* aqueous conversion of [Pb(HPO4)(H2O)3] (distorted pyramidal, with the ion at the apex, singlet, ligand bound by 1 phosphoryl O, protonated at phosphoryl O) to [Pb(HPO4)(H2O)4] (square pyramidal, singlet, ligand bound by 1 phosphoryl O, protonated at phosphoryl O), balanced by liquid water; ligand, in any protonation state: phosphate: r2SCAN-D4/SMD//B3LYP-D4 with no outer waters (remark: not checked against measurements) standard Gibbs energy change at 25 °C 9.4 kJ/mol
* Mg + Rb system (two neutral atoms in free space), lowest electronic state found, spin-unrestricted: scalar-relativistic r2SCAN expectation value of S² (3 Å apart) 0.77, expectation value of S² (3.25 Å apart) 0.77, expectation value of S² (3.5 Å apart) 0.77